| Formula | Space group | System | Functional | Remark | Result | experimental value |
|---|---|---|---|---|---|---|
| Na3NbS2Se2 | Cmm2 | - | hybrid DFT (HSE06) | - | calculated bandgap 3.50 eV | - |
| Si2CN4 | Aea2 | - | GFN1-xTB (tight binding) | doubtful | hole effective mass (harmonic mean over directions) 2.675 m_0 | - |
| Pt$_3$SiGe$_4$ | Pm | - | r2SCAN+rVV10 | - | average DOS within approximately ±0.2 eV of the Fermi level 0.283 states/eV per atom | - |
| Ag$_2$TiSSe$_2$ | Cmc2$_1$ | - | PET-OMAD-S (machine-learned potential) | - | formation enthalpy -0.55 eV atom⁻¹ | - |
| V$_2$Ni$_3$Pd$_3$ | Fmmm | in the V$_2$Pd$_3$Au$_3$ lattice | optB88-vdW | - | average DOS within approximately ±0.2 eV of the Fermi level 1.573 states/eV per atom; electron spin polarization in an energy window around E$_F$ 89.15 %; max. atomic spin moment m$_s$ 1.643 μ_B | - |
| MgAsP | C222 | - | hybrid DFT (HSE06) | - | onset energy of strong light absorption (abs. coeff. 10/μm) 2.812 eV; R at 589 nm 28.33 %; n(589 nm) 3.273; k at 589 nm 0.088; n(193 nm) 1.948; k at 193 nm 2.338 | - |
| NbB (niobium monoboride) | Pnma | - | hybrid DFT (HSE06) | - | calculated bandgap 0.00 eV | NbB (B_f, Cmcm): band gap = 0 eV (a metal, no gap) |
| MgLi$_2$SiSe$_4$ | I$\bar{4}$2m | - | SCAN | - | cell volume per atom 23.4 Å³/atom | - |
| Mg2CuAlS4 | I-42m | - | SCAN | - | calculated bandgap 2.59 eV | - |
| KLiPb$_2$S$_3$ | Cm | - | rVV10 | - | calculated bandgap 1.06 eV | - |
| Ca2Pd6Ga | C2/m | -2% uniaxial strain along [100] | hybrid DFT (HSE06) | - | calculated bandgap 0.00 eV | - |
| NbFeIr$_2$ | P4/mmm | - | DFT (PBEsol) | - | formation enthalpy -0.44 eV atom⁻¹ | - |